Na3YCl6 (space group R-3), (11-20) surface, 14.1 Å film by DFT (PBE) → electron affinity 2.54 eV
PbHgS2 (space group R3m), (11-20) surface, 4.1 Å film by DFT (PBEsol) → electron affinity 3.43 eV
corundum-type In2O3 (space group R-3c), (0001) surface, 7.3 Å film by HSE06@PBE → electron affinity 4.85 eV; vs lab value: In2O3 (Ia-3): electron affinity 4.5 eV
CdCl2 (space group R-3m), sheet, 2 layers by HSE06@PBE → electron affinity 3.80 eV